DFT results

Calculations on the (310) surface of Sc4InN5 (space group I4/m) with r²SCAN yield an E_surf of 1.24 J m-2. Calculations on the (0001) facet of S3SeW2 (space group P6_3/mmc) with r²SCAN yield an E_surf of 0.04 J m-2. Calculations on the (100) facet of GaO6Sr2Ta (space group I4/m) with r²SCAN yield an E_surf of 1.43 J m-2. Calculations on the (10-13) facet of Cu3GeMg2 (space group P6_3/mmc) with r²SCAN yield an E_surf of 1.25 J m-2. Calculations on the (01-1) surface of La10Bi8O27 (space group P1) with r²SCAN yield an E_surf of 0.39 J m-2. With r²SCAN, we obtain for the (01-18) surface of Ni4Zn2AlGe (space group R-3m) (no spin) an E_surf of 1.46 J m-2. Calculations on the (010) facet of Hf3Ni2Si3 (space group Cmcm) (no spin) with r²SCAN yield an E_surf of 2.11 J m-2. Calculations on the (02-21) facet of Cu7La6Sb8 (space group R3) with r²SCAN yield an E_surf of 0.91 J m-2. With r²SCAN, we obtain for the (210) surface of MgZrRu2 (space group Fm-3m) an E_surf of 2.12 J m-2. Calculations on the (311) facet of CCr3Ta3 (space group Fd-3m) (no spin) with r²SCAN yield an E_surf of 3.53 J m-2. With r²SCAN, we obtain for the (110) facet of AuBaSb (space group F-43m) (remark: perhaps lowered by a distortion) an E_surf of 0.20 J m-2. Calculations on the (100) facet of AlCu2Er6 (space group Immm) with r²SCAN yield an E_surf of 1.27 J m-2. With r2SCAN+U, we obtain for the (001) facet of CrCs2O4 (space group Pnma) (no spin) an E_surf of 0.20 J m-2. With r²SCAN, we obtain for the (010) facet of Si3W (space group Cmcm) an E_surf of 0.95 J m-2. With r2SCAN+rVV10, we obtain for the (311) facet of GaIn3Se3 (space group Pnnm) (remark: perhaps lowered by a distortion) an E_surf of 0.50 J m-2. Calculations on the (201) facet of O4Rb2SnZn (space group Pca2_1) with r²SCAN yield an E_surf of 0.60 J m-2.